Simulation summary

InTeBr (C2/m) by r²SCAN+D3(BJ) → average nearest-neighbor distance at the 6-coordinate In site 2.991 Å
In$_3$Al$_2$BSb$_6$ (P3m1) by MACE-MPA-0 (machine-learned potential) → G$_{VRH}$ 19.45 GPa, Young's modulus E in the Hill approximation 51.41 GPa, single-crystal elastic constant C11 75.04 GPa, single-crystal elastic constant C12 33.03 GPa, single-crystal elastic constant C13 30.81 GPa, single-crystal elastic constant C33 93.45 GPa